Simulation summary

According to optPBE-vdW, the (100) surface of IrRh2Zn (I4/mmm) (3.8 Å film) has a near-Fermi-level density of states (DOS, window half-width ≈ 0.2 eV) of 1.247 states/eV per atom. According to optPBE-vdW, EuPtGe3 (I4mm, #107) (remark: doubtful) has a near-Fermi-level density of states (DOS, window half-width ≈ 0.2 eV) of 0.627 states/eV per atom and a near-EF spin polarization of 45.43 %. According to DFT (r2SCAN), the Zr2Ir (101) surface (I4/mcm, #140) (thickness t = 10.6 Å) has a near-Fermi-level density of states (DOS, window half-width ≈ 0.2 eV) of 1.014 states/eV per atom. According to MGGAC, the (110) surface of TaWCr2 (Fm-3m) (4.3 Å film) has a near-Fermi-level density of states (DOS, window half-width ≈ 0.2 eV) of 1.167 states/eV per atom. According to mBEEF, Mo2GeSi3 (P4mm, #99) has a near-Fermi-level density of states (DOS, window half-width ≈ 0.2 eV) of 0.074 states/eV per atom. At the rev-vdW-DF2 level, the CaRuRhC2 (100) surface (I-4m2, #119) (thickness t = 3.7 Å) shows a near-Fermi-level density of states (DOS, window half-width ≈ 0.2 eV) of 0.332 states/eV per atom. At the DFT-PBEsol level, a thin (110)-oriented layer of TiVCoAl (about 8 Å thick, with magnesium in place of the outermost aluminum) shows a near-Fermi-level density of states (DOS, window half-width ≈ 0.2 eV) of 0.991 states/eV per atom, a near-EF spin polarization of -15.18 % and a maximum local spin moment of 1.194 μB. According to hybrid DFT (HSE06), a thin (100)-oriented layer of Fe5Pt5Pd2 (thickness ≈ 12 Å, indices referred to the ordered cell, Ni substituted for the outermost Fe) has a near-Fermi-level density of states (DOS, window half-width ≈ 0.2 eV) of 0.403 states/eV per atom, a near-EF spin polarization of -32.25 % and a maximum local spin moment of 3.625 μB. According to DFT (r2SCAN), the Nb2W8Mo (100) surface (C2/m, #12) (thickness t = 15.6 Å) has a near-Fermi-level density of states (DOS, window half-width ≈ 0.2 eV) of 0.584 states/eV per atom. At the DFT-PBEsol level, the Ti2IrGe2 (101) surface (P4/mnc, #128) (thickness t = 9.6 Å) shows a near-Fermi-level density of states (DOS, window half-width ≈ 0.2 eV) of 0.632 states/eV per atom. According to HISS, the Y6Al2O (111) surface (Fm-3m, #225) (thickness t = 21.8 Å) has a near-Fermi-level density of states (DOS, window half-width ≈ 0.2 eV) of 0.799 states/eV per atom. According to hybrid DFT (HSE06), the (001) surface of Sr3Zn3Ga (P-1) (14.6 Å film) has a near-Fermi-level density of states (DOS, window half-width ≈ 0.2 eV) of 0.544 states/eV per atom. At the DFT (LDA) level, the TiTa2Mo (010) surface (Immm, #71) (thickness t = 6.9 Å) shows a near-Fermi-level density of states (DOS, window half-width ≈ 0.2 eV) of 1.325 states/eV per atom. At the DFT-PBEsol level, the ScPtIn2 (100) surface (I4/mmm, #139) (thickness t = 11.2 Å) shows a near-Fermi-level density of states (DOS, window half-width ≈ 0.2 eV) of 0.555 states/eV per atom. According to DFT-PBEsol, the TaNb2Al (110) surface (P4/mmm, #123) (thickness t = 11.9 Å) has a near-Fermi-level density of states (DOS, window half-width ≈ 0.2 eV) of 0.940 states/eV per atom. According to DFT (r2SCAN), the Mg3VRh4 (10-10) surface (R-3m, #166) (thickness t = 5.0 Å) has a near-Fermi-level density of states (DOS, window half-width ≈ 0.2 eV) of 0.660 states/eV per atom.